DFT results

Within optB86b-vdW, silver at a substitutional site (14-fold site) in W in Pm$\bar{3}$n (3.12% Ag doping) is found to have a density of states within about 0.4 eV of the Fermi energy of 0.480 states/eV per atom.

Within AM05, CoCuMo$_2$Nb$_2$Ti$_2$ in P$\bar{4}$m2 is found to have a calculated electronic band gap of 0.00 eV.

Within PET-MAD-S 1.6 (machine-learned potential), Al2SbP in P-4m2 is found to have a volume of 24.7 Å3/atom.

Nickel incorporated on the platinum sublattice (site 1 of 4) in GePt$_9$Ti$_2$ in P4/mmm (1 out of 18) was studied in DFT-HSE06, where its density of states within about 0.4 eV of the Fermi energy equals 0.277 states/eV per atom.

Magnesium incorporated on the indium sublattice in InNTi$_2$ MAX phase (1 out of 8) was studied in DFT-HSE06, where its substitution energy equals 0.26 eV.

the CCo$_4$Fe$_2$Ge$_2$ (1 0 1) surface in I4/mmm (8.3 Å slab) was studied in DFT-r2SCAN (remark: doubtful: it includes the strain energy of another functional's geometry), where its surface energy equals 1.13 J/m².

A neutral vacancy on the platinum sublattice (site 2 of 3) in AgPt$_5$Zn$_6$ in Cmmm (36-atom supercell, referenced to the pure elements) was studied in DFT-PBEsol, where its formation enthalpy equals 1.59 eV.

the CMo$_2$ (10$\bar{1}$0) surface in P$\bar{3}$1m (9.0 Å slab) was studied in DFT-PBEsol, where its surface energy equals 3.46 J/m².

C$_2$NNbTi$_2$ in I4mm was studied in DFT-r2SCAN, where its volume equals 10.3 Å3/atom.

Within DFT (LDA), Ge substituting for Al (site 2 of 2) in Al2B3As3Sb2 in C2 (1 in 10) (remark: doubtful: it includes the strain energy of another functional's geometry) is found to have a substitution energy of 1.30 eV.

Ca substituting for Ga in β-GaS in P63/mmc (1 in 16) was studied in r²SCAN+D3(BJ), where its unit-cell parameter a equals 3.618 angstrom, its unit cell dimension c equals 15.58 angstrom, its average nearest-neighbor distance at the 4-coordinate dopant site equals 2.655 angstrom and its relative change in volume per atom equals 2.570 %.

A neutral vacancy on the chromium sublattice (site 1 of 3) in Cr$_5$V$_3$ in Cmmm (periodic cell with 32 atoms) was studied in DFT-r2SCAN, where its density of states within about 0.4 eV of the Fermi energy equals 0.887 states/eV per atom.

the Co$_2$Fe$_3$ (1 1 0) surface in P4/mmm (4.0 Å slab) was studied in DFT-r2SCAN (remark: doubtful), where its electron spin polarization in an energy window around E$_F$ equals -68.74 %.

Within DFT-r2SCAN, the Cu$_2$SSe$_2$Sn (1 1 0) surface in Cmc2$_1$ (11.8 Å slab) is found to have a calculated minimum direct band gap of 0.389 eV.

A two-dimensional crystal of I$_2$S$_2$Ti in P$\bar{1}$ (1L) was studied in r²SCAN+D3(BJ), where its cleaving energy equals 0.24 J/m².

Within DFT-r2SCAN, Cu$_{19}$Pd in P4/mmm is found to have a heat of formation of -0.02 eV atom⁻¹.

the AgAuPdSn (1 1 0) surface in F$\bar{4}$3m (4.6 Å slab) was studied in DFT-PBEsol (remark: doubtful: the cells may differ in a second way, such as a distortion that only some of them made, so their differences needn't come from the stated change), where its surface energy equals 0.89 J/m².

Within DFT (LDA), scheelite NbO$_4$Y (remark: doubtful: it includes the strain energy of another functional's geometry) is found to have a heat of formation of -3.55 eV atom⁻¹.

Within DFT-PBEsol, the (100) surface of Ga3N2P in C2 (10.1 Å film) is found to have a calculated minimum direct band gap of 1.206 eV.

A neutral In-on-Bi antisite in In2BiSbTe4 in P2/m (32-atom cell, from the pure elements) was studied in PBEsol+D3(BJ) (remark: doubtful: it includes the strain energy of another functional's geometry), where its formation enthalpy equals -0.02 eV.

LaO$_8$ScTa$_2$ in P2 was studied in DFT-PBEsol, where its heat of formation equals -3.26 eV atom⁻¹.

Ge substituting for Nb in A15 Nb3Sn in Pm-3n (1 in 24) was studied in rMS-RPBEl, where its density of states within about 0.4 eV of the Fermi energy equals 0.922 states/eV per atom.

the Ca$_2$MgPt$_2$ (1 0 0) surface in Immm (8.6 Å slab) was studied in r²SCAN+rVV10+SOC (remark: doubtful: it includes the strain energy of another functional's geometry), where its surface energy equals 1.21 J/m².

A neutral Bi interstitial in NaGeBiTe3 in P3m1 (24-atom cell, from the pure elements) was studied in DFT (LDA) (remark: doubtful: it includes the strain energy of another functional's geometry), where its formation enthalpy equals 2.20 eV.

Ca2Pd2Bi in C2/c was studied in DFT-PBEsol, where its volume equals 22.8 Å3/atom.

Within PET-MAD-S 1.6 (machine-learned potential), AuNa$_2$Rb$_3$Sb$_2$ in R$\bar{3}$m is found to have a softest optical mode frequency at q = 0 (negative if unstable) of 45.19 1/cm.

Within r²SCAN+SOC, Ir$_3$Sc$_5$ in P$\bar{1}$ is found to have a density of states within about 0.4 eV of the Fermi energy of 0.651 states/eV per atom.

Within DFT-r2SCAN, a thin (110)-oriented layer of AlRu$_4$Ta$_2$Ti (ca. 9 Å thick, outermost aluminum exchanged for iridium) is found to have a vacuum work function of 4.73 eV.

Within rev-vdW-DF2, neutral tantalum on the iridium site in C$_2$IrTa$_4$ in Cmcm (periodic cell with 42 atoms) is found to have a density of states within about 0.4 eV of the Fermi energy of 0.462 states/eV per atom.

the AuCuGa$_2$La (1 1 0) surface in P4/nmm (6.5 Å slab) was studied in DFT-HSE06 (remark: doubtful: it includes the strain energy of another functional's geometry), where its surface energy equals 1.17 J/m².

Within r²SCAN+D3(BJ), Nb4VC2N3 in P3m1 is found to have a density of states within about 0.4 eV of the Fermi energy of 0.472 states/eV per atom.

Titanium incorporated on the hafnium sublattice in ordered Hf$_{0.5}$Zr$_{0.5}$V$_2$ in F$\bar{4}$3m (1 out of 4) was studied in DFT-PBEsol, where its substitution energy equals 0.20 eV.